Calculated properties

formula & symmetry & case & method & remark & result & lab value \\
\hline
CsH & Pm-3m, no. 221 & +2% biaxial strain in the (111) plane & DFT-PBEsol & - & calculated lowest direct bandgap 2.441 eV & CsH (Fm-3m): band gap = 4.4 eV (at zero pressure) \\
Ti2CoCu & P4/mmm & - & optB88-vdW & - & net magnetic moment μ 0.11 μB per atom & - \\
TiAlN2 & Cm, no. 8 & - & r2SCAN+rVV10 & - & DOS within ~0.4 eV of EF 0.305 states/eV per atom & - \\
Co5CuAl4 & P4/mmm & on the lattice of Ir5CuAl4 & DFT (LDA) & - & net magnetic moment μ 0.11 μB per atom & - \\
ScMnAu2 & P4/mmm & on the lattice of ScMnPt2 & DFT-PBEsol & doubtful & spin-orbit-induced magnetic anisotropy energy (positive for an easy axis) -0.074 meV atom⁻¹; volumetric magnetocrystalline anisotropy Kmc (positive for easy axis, negative for easy plane) -0.768 MJ/m³ & - \\
Se2F & C2/m & - & rev-vdW-DF2 & doubtful: the smearing may have much effect on the result & bulk elastic modulus 27 GPa & - \\
Ti5Ge & P-62m & - & DFT (LDA) & - & DOS within ~0.2 eV of EF 1.199 states/eV per atom & - \\
ordered Mg0.25Zn0.75Po & P-43m, no. 215 & - & HISS & - & atomic volume 32.7 Å3/atom & - \\